Computed values

Mo2GeSi3 (Amm2), (010) surface, 6.8 Å film
functional: DFT-PBEsol
density of states within about 0.2 eV of the Fermi level: 0.635 states/eV per atom

AuSrSi3 (No. 107), (100) facet, film 6.7 angstroms in thickness
functional: DFT-PBE
remark: doubtful
density of states within about 0.2 eV of the Fermi level: 0.524 states/eV per atom

FeNi3 (No. 59), (100) facet, film 4.0 angstroms in thickness
functional: DFT-r2SCAN
density of states within about 0.2 eV of the Fermi level: 0.950 states/eV per atom
spin polarisation near the Fermi level: -71.22 %
largest spin moment on one atom: 3.159 μB

Mg (No. 166), (0001) facet, film 13.1 angstroms in thickness
functional: DFT (LDA)
density of states within about 0.2 eV of the Fermi level: 0.419 states/eV per atom

CrMo3N4 (No. 164), (10-10) facet, film 9.8 angstroms in thickness
functional: DFT-r2SCAN
remark: doubtful
density of states within about 0.2 eV of the Fermi level: 0.553 states/eV per atom

NiNbSi (No. 216), (110) facet, film 5.9 angstroms in thickness
functional: DFT-PBE
density of states within about 0.2 eV of the Fermi level: 0.558 states/eV per atom

AlRhCo (No. 156), (11-20) facet, film 4.0 angstroms in thickness
functional: DFT-PBEsol
density of states within about 0.2 eV of the Fermi level: 1.149 states/eV per atom
spin polarisation near the Fermi level: -50.62 %
largest spin moment on one atom: 1.667 μB

L11 CuNi, (11-20) facet, film 7.5 angstroms in thickness
functional: revPBE
density of states within about 0.2 eV of the Fermi level: 1.006 states/eV per atom
spin polarisation near the Fermi level: -52.51 %
largest spin moment on one atom: 0.512 μB

K2Au3 (Immm), (100) surface, 9.7 Å film
functional: optB86b-vdW
remark: doubtful
density of states within about 0.2 eV of the Fermi level: 0.188 states/eV per atom

ZrAs2 (Pnma), (010) surface, 5.5 Å film
functional: DFT (LDA)
density of states within about 0.2 eV of the Fermi level: 0.490 states/eV per atom

Cr3Si (No. 225)
functional: DFT-r2SCAN
remark: doubtful
density of states within about 0.2 eV of the Fermi level: 0.441 states/eV per atom
mean Fermi velocity: 3.008 10⁵ m/s
spin polarisation near the Fermi level: -95.88 %
largest spin moment on one atom: 1.814 μB

IrCuAl2, (110) film, about 8 Å thick
functional: DFT-PBEsol
density of states within about 0.2 eV of the Fermi level: 0.422 states/eV per atom

TiZr2N3 (No. 164)
functional: DFT (LDA)
density of states within about 0.2 eV of the Fermi level: 0.340 states/eV per atom

FeCoB (Fmmm)
functional: DFT (LDA)
density of states within about 0.2 eV of the Fermi level: 0.912 states/eV per atom
spin polarisation near the Fermi level: -21.50 %
largest spin moment on one atom: 1.730 μB

MnAu2 (I4/mmm)
functional: DFT-PBEsol
density of states within about 0.2 eV of the Fermi level: 0.312 states/eV per atom
mean Fermi velocity: 8.133 10⁵ m/s
spin polarisation near the Fermi level: -0.35 %
largest spin moment on one atom: 3.811 μB
measured: ordered moment 3 μB (CaC2 type, for Mn)

TiSi (No. 65), (010) facet, film 8.3 angstroms in thickness
functional: LDA (VWN)
density of states within about 0.2 eV of the Fermi level: 0.867 states/eV per atom

SnCu2Ag (No. 63)
functional: DFT (LDA)
remark: doubtful
density of states within about 0.2 eV of the Fermi level: 0.277 states/eV per atom

WHfN2 (No. 187), (11-20) facet, film 4.4 angstroms in thickness
functional: DFT-PBEsol
density of states within about 0.2 eV of the Fermi level: 0.801 states/eV per atom

CoIr (No. 166), (11-20) facet, film 4.0 angstroms in thickness
functional: DFT-PBE
remark: not the ground state
density of states within about 0.2 eV of the Fermi level: 1.596 states/eV per atom
spin polarisation near the Fermi level: -33.94 %
largest spin moment on one atom: 1.838 μB

SnMg2Li (No. 8), (010) facet, film 5.0 angstroms in thickness
functional: DFT-PBE
density of states within about 0.2 eV of the Fermi level: 0.492 states/eV per atom

rammelsbergite (NiAs2) (No. 58), (100) facet, film 11.8 angstroms in thickness
functional: DFT-PBEsol
density of states within about 0.2 eV of the Fermi level: 0.334 states/eV per atom

Hf4CN3 (No. 166)
functional: DFT-r2SCAN
density of states within about 0.2 eV of the Fermi level: 0.255 states/eV per atom

TiHfC (No. 160)
functional: DFT-PBEsol
density of states within about 0.2 eV of the Fermi level: 0.575 states/eV per atom
mean Fermi velocity: 3.266 10⁵ m/s

β-Pt2Si, (10-10) facet, film 16.9 angstroms in thickness
functional: DFT-r2SCAN
density of states within about 0.2 eV of the Fermi level: 0.216 states/eV per atom